Ag₅In₂Sn (Pmmm, #47), neutral silver monovacancy (V_Ag) (site 3 of 4), 32-atom supercell, elemental reference states by r2SCAN+SOC (remark: doubtful: it includes the strain energy of another functional's geometry) → E_f 0.3 eV
TiMnIr2Co2Al2 (P-4m2), neutral Co-on-Ti antisite, 32-atom cell by PBEsol+DMFT → largest paramagnetic-state d-shell local moment at long times 3.586 Bohr magnetons, maximum instantaneous local moment of a d shell 3.746 Bohr magnetons
Mn₂ZnC (P6₃/mmc, #194), (101̄0) slab, 4.9 Å thin film by r2SCAN (remark: doubtful) → spin polarization around the Fermi energy -45.39 %
TaWMoP₃ (Pmm2, #25) by r2SCAN → density of electronic states g(E) within roughly 0.4 eV on either side of the Fermi level 0.349 states/eV per atom
SrCa2Zn2Si2 (R-3m), (11-20) surface, 6.3 Å film by r2SCAN+SOC → density of electronic states g(E) within roughly 0.2 eV on either side of the Fermi level 0.506 states/eV per atom
Mg₂PtPd₃ (Cmmm, #65) by r2SCAN → E_form -0.6 eV atom⁻¹
K₂UF₆ (P6̄2m, #189), neutral hydrogen interstitial defect (Hᵢ), calculated in a cell of 27 atoms by PBEsol+SOC (remark: doubtful: the moment doesn't fit the electron count, so bands are partly filled on this k-mesh) → net magnetic moment of the simulation cell (spin only) 5.758 Bohr magnetons, maximum local spin moment 1.887 Bohr magnetons, maximum absolute local orbital moment 3.320 Bohr magnetons
HgGeSe (P21/m), (010) surface, 7.9 Å film by HSE06 → electron affinity χ 3.8 eV
HgZn₃Se₂Te₂ (R3m, #160), cadmium on the zinc site (Cd_Zn) (site 2 of 3), site fraction 1/12 by r2SCAN → energy of substitution -0.1 eV
VCr₇ (Cmmm, #65) by HSEsol → density of electronic states g(E) within roughly 0.4 eV on either side of the Fermi level 0.406 states/eV per atom
TiCu₂ (Cmcm, #63), (010) slab, 11.3 Å thin film by PBEsol → surface formation energy 1.9 J/m^2
BaMgF4 (Cmcm), (010) surface, 7.2 Å film by HISS+SOC → valence band maximum below the vacuum level 10.6 eV
Ti₂HgCl₄ (C2/m, #12) by BEEF-vdW (remark: doubtful: it relaxed to a cell whose proportions differ from the given one's by over 8%) → bulk modulus B 14 GPa
ZrBrCl (P21/m) by HSE06+D3 → calculated energy gap 0.9 eV
ordered Hf₀.₇₅Zr₀.₂₅O₂ (Pm, #6) by DD-PBE0 → calculated maximum gap around the Fermi energy 4.956 eV, calculated HOMO-LUMO gap 4.956 eV
Na₃LuCl₆ (R3, #146), neutral sodium monovacancy (V_Na) (site 2 of 3), calculated in a cell of 30 atoms by B1WC → calculated maximum gap around the Fermi energy 6.036 eV, calculated HOMO-LUMO gap 0.000 eV, net magnetic moment of the simulation cell (spin only) 1 Bohr magnetons, maximum local spin moment 0.137 Bohr magnetons
Ca₃Ir₂Ga (R3̄c, #167), neutral iridium interstitial (Irᵢ), 24-atom supercell, elemental reference states by PBEsol → E_f -0.1 eV
ZnHgGeTe₄ (C2, #5) by PBEsol → average volume per atom 30 Å³ per atom
LaPd₉In₂ (P4/mmm, #123), cadmium on the indium site (Cd_In), site fraction 1/4 by HSE06 → density of electronic states g(E) within roughly 0.4 eV on either side of the Fermi level 0.431 states/eV per atom
Ag₄Al₅ (P1̄, #2), (100) slab, 8.1 Å thin film by HSEsol → E_vac − E_F 4.2 eV
2H-NbS₂, carbon on the sulfur site (C_S), site fraction 1/16 by rVV10 → density of electronic states g(E) within roughly 0.4 eV on either side of the Fermi level 0.553 states/eV per atom
Ta₃WS₆Te₂ (P1, #1), selenium on the sulfur site (Se_S) (next to 2 Ta and 1 W), site fraction 1/24 by HSE06+D3(BJ) (remark: doubtful: the cells may differ in a second way, such as a distortion that only some of them made, so their differences needn't come from the stated change) → density of electronic states g(E) within roughly 0.4 eV on either side of the Fermi level 0.302 states/eV per atom
RbSnCl₃ (Amm2, #38), (010) slab, 7.6 Å thin film by PBEsol (remark: doubtful: the cells may differ in a second way, such as a distortion that only some of them made, so their differences needn't come from the stated change) → surface formation energy 0.0 J/m^2
Ag3SiTe4 (I-42m) by r2SCAN → density of electronic states g(E) within roughly 0.4 eV on either side of the Fermi level 0.497 states/eV per atom